Crystal, System, Theory, Remark, ¹⁷O quadrupole coupling constant (C_Q) [MHz]
a-InGaZnO4 at a low density of 4.75 g/cm³, "O atom (bonded to 1 In and 2 Ga at 1.83 to 2.10 Å) (the higher in coupling of 2 such), melt-quench model no. 6, without defects", r2SCAN with semicore states, such values missed their lab check; a learned potential made the glass, 5.37